DFT results

Formula; Space group; System; Method; Remark; Result
CdSn4Te5 (100) surface; I4/m; 19.7 Å thick; PBEsol; -; N(E) within ~0.2 eV of E_F 0.118 states/eV per atom
SbGaS2Te; Cc; (010) surface, 18.6 Å film; HSE06; -; theoretical band gap 1.53 eV
Ga3BN3P; P3m1; neutral N-on-P antisite, 32-atom cell; HISS; -; "theoretical maximum gap around the Fermi energy 2.188 eV; theoretical gap between the highest occupied and lowest unoccupied levels 2.188 eV"
In2AlPSb2 (100) surface; I-4m2; 6.6 Å thick; HSE06; -; "average nearest-neighbor distance 2.626 Å; film thickness t from the outermost nuclear positions 5.096 Å; separation of the closest pair of atoms 2.549 Å"
RhAl8; I4/mmm; (110) surface, 11.9 Å film; HSE06; -; theoretical band gap 0.00 eV
Zr5C4N; Immm; -; PET-OMat-S (machine-learned potential); without LO-TO splitting; highest optical phonon frequency at Γ 595 cm-1
WCuAl; P3112; -; r2SCAN+SOC; -; N(E) within ~0.2 eV of E_F 0.549 states/eV per atom
BaPd2Zn2; Fmmm; -; SevenNet-0 (machine-learned potential); doubtful: it relaxed to a cell whose proportions differ from the given one's by over 8%; volume per atom 22.1 Å3/atom
PdSe2; Pa-3; -; PBEsol+DMFT; -; "largest long-lived d-shell local moment in the paramagnetic state 0.092 Bohr magnetons; largest instantaneous d-shell magnetic moment 0.893 Bohr magnetons"
HgZnO2 (110) surface; I-42d; 3.5 Å thick; PBEsol+D3(BJ); -; CBM depth below vacuum 4.14 eV
Si3Ge2Sn; Cm; bismuth replacing tin (next to 4 Ge), substitution level 1/6; PET-OMAD-S (machine-learned potential); -; substitution energy E_sub 0.82 eV
SrAl2TiO6 (001) surface; C2/c; 8.3 Å thick; PBEsol; -; specific surface energy 1.11 J/m²
MgBeSi2As4; I-4; tin replacing silicon (site 2 of 2), substitution level 1/16; PET-OMAD-S (machine-learned potential); -; substitution energy E_sub 0.03 eV
sodium peroxide (010) surface; Immm; 9.7 Å thick; r2SCAN+rVV10; -; CBM depth below vacuum 2.05 eV
SrMgAl4; P6/mmm; -; LDA; doubtful: it includes the strain energy of another functional's geometry; E_f -0.15 eV per atom
Ni3In; P63/mmc; ruthenium replacing indium, substitution level 1/6; r2SCAN; -; "unit-cell edge length a 5.240 Å; cell length c 4.189 Å; ⟨d⟩ from the doped site to its 12 NNs 2.563 Å; atomic volume change ΔΩ/Ω_0 -1.652 %"
GaAl3N2P2; Cm; -; r2SCAN; -; separation of the closest pair of atoms 1.889 Å
SrMo8C9; Cc; intermediate defect pair; HSE12; doubtful: it includes the strain energy of another functional's geometry; defect–defect interaction energy (negative if attractive) -0.763 eV
WMoRu6; P-3m1; neutral Mo-on-W antisite, 48-atom cell, from the pure elements; r2SCAN; -; ΔE_f 0.01 eV
GdNi2; Fd-3m; lutetium replacing gadolinium, substitution level 1/8; r2SCAN; -; "N(E) within ~0.4 eV of E_F 0.602 states/eV per atom; spin polarization near the Fermi level 16.90 %; net magnetic moment of the simulation cell (spin only) 49.88 Bohr magnetons; largest local spin magnetic moment μ_spin 6.890 Bohr magnetons"
TaMo (110) surface; P4mm; 6.8 Å thick; r2SCAN+SOC; -; work function 4.69 eV
FeCoPd4; P4/mmm; -; GAM; -; magnetic moment per atom 1.08 μ_B/atom
Mg3Y3IrPt2; P-62m; -; MACE-MPA-0 (machine-learned potential); -; bulk modulus B_0 81 GPa
Pd4In3Al; R3; neutral aluminum monovacancy, 32-site supercell; PBEsol; -; N(E) within ~0.4 eV of E_F 0.384 states/eV per atom